{"compound": "Ca₃TaO₆", "space_group": "R-3", "system": "neutral vacant O site (Vac_O) (site 2 of 2), 40-atom supercell, referenced to the pure elements", "method": "HSE06 hybrid DFT", "remark": "doubtful: it includes the strain energy of another functional's geometry", "defect formation enthalpy ΔHf [eV]": -2.53}
{"compound": "Pt₂Pd₅", "space_group": "C2/m", "system": "neutral vacant Pd site (Vac_Pd) (next to 9 Pd and 3 Pt), Pd-rich environment, 28 atoms per supercell", "method": "r2SCAN meta-GGA", "defect formation enthalpy ΔHf [eV]": 1.21}
{"compound": "Rb₂CaZn₂Se₄", "space_group": "C2/m", "system": "neutral vacant Ca site (Vac_Ca), 36-atom supercell, referenced to the pure elements", "method": "PET-OMat-S (machine-learned potential)", "defect formation enthalpy ΔHf [eV]": 5.72}
{"compound": "YSc₃In₂N₆", "space_group": "P-3m1", "system": "neutral vacant In site (Vac_In), 36-atom supercell, referenced to the pure elements", "method": "GGA-PBEsol", "defect formation enthalpy ΔHf [eV]": 5.26}
{"compound": "In₂AlSb₃", "space_group": "Pmmn", "system": "neutral vacant In site (Vac_In) (site 2 of 2), 24-atom supercell, referenced to the pure elements", "method": "r2SCAN meta-GGA", "remark": "doubtful: it includes the strain energy of another functional's geometry", "defect formation enthalpy ΔHf [eV]": 0.54}
{"compound": "skutterudite LaPt₄Ge₁₂", "system": "neutral C interstitial (Cᵢ), 34-atom supercell, referenced to the pure elements", "method": "r²SCAN+SOC", "remark": "doubtful: it includes the strain energy of another functional's geometry", "defect formation enthalpy ΔHf [eV]": 2.42}
{"compound": "Mg₁₄YSn", "space_group": "P-6m2", "system": "neutral Sn on the Mg site (Sn_Mg) (next to 12 Mg), 32-atom supercell, referenced to the pure elements", "method": "rMS-RPBEl", "remark": "doubtful: it includes the strain energy of another functional's geometry", "defect formation enthalpy ΔHf [eV]": -0.42}
{"compound": "ScPt₂Zn₃", "space_group": "P6/mmm", "system": "neutral Sc on the Zn site (Sc_Zn), 36-atom supercell, referenced to the pure elements", "method": "SCAN+rVV10", "remark": "doubtful: it includes the strain energy of another functional's geometry", "defect formation enthalpy ΔHf [eV]": -0.61}
{"compound": "ordered AlP₀.₈Sb₀.₂", "space_group": "Cm", "system": "neutral P self-interstitial (Pᵢ), 30-atom supercell, referenced to the pure elements", "method": "rev-vdW-DF2", "remark": "doubtful: it includes the strain energy of another functional's geometry", "defect formation enthalpy ΔHf [eV]": 2.52}
{"compound": "ordered SnGe₁.₅Si₀.₅N₄", "space_group": "Imm2", "system": "neutral vacant N site (Vac_N) (next to 2 Ge and 2 Sn), 28-atom supercell, referenced to the pure elements", "method": "BEEF-vdW", "remark": "doubtful: it includes the strain energy of another functional's geometry", "defect formation enthalpy ΔHf [eV]": 1.15}
{"compound": "Au₃In", "space_group": "Pm-3m", "system": "neutral C interstitial (Cᵢ), Au-rich environment, 32 atoms per supercell", "method": "HSE06 hybrid DFT", "remark": "doubtful: it includes the strain energy of another functional's geometry", "defect formation enthalpy ΔHf [eV]": 4.44}
{"compound": "In2GaN3", "space_group": "C2221", "system": "neutral Ga interstitial, 24-atom cell, from the pure elements", "method": "r2SCAN meta-GGA", "defect formation enthalpy ΔHf [eV]": 6.00}